Simulation summary

We ran DFT-HSE06 on the (V$_{\mathrm{O}}$ + W$_{\mathrm{Hf}}$) complex in HZO (HfZrO$_4$) in Pc (polar orthorhombic phase, Hf and Zr in alternate (001) planes, charge 0, spin 1, on the O site with 2 Hf and 2 Zr at a mean 2.19 Å, about C1 symmetry, nucleus: Zr with 7 O at 2.04 to 2.29 Å, 3.46 Å from the atom with the most spin) (remark: hardly checked against measurements for such a metal; the isotropic part is numerically unsure by about 3 MHz; the isotropic part lacks core polarization) and found that its A(⁹¹Zr) principal value (smallest in magnitude) is -4.96 MHz, its ⁹¹Zr hyperfine interaction tensor eigenvalue of second-largest magnitude is -5.56 MHz and its largest-magnitude principal value of the ⁹¹Zr hyperfine tensor is -6.27 MHz.

We ran DFT-HSE06 on Nb$_{\mathrm{Zr}}$ in monoclinic zirconia (charge 0, spin 1/2, about C1 symmetry, nucleus: Zr with 7 O at 2.04 to 2.28 Å, 3.32 Å from the atom with the most spin) (remark: hardly checked against measurements for such a metal; the isotropic part is numerically unsure by about 3 MHz; the isotropic part lacks core polarization) and found that its A(⁹¹Zr) principal value (smallest in magnitude) is -3.42 MHz, its ⁹¹Zr hyperfine interaction tensor eigenvalue of second-largest magnitude is -3.77 MHz and its largest-magnitude principal value of the ⁹¹Zr hyperfine tensor is -4.82 MHz.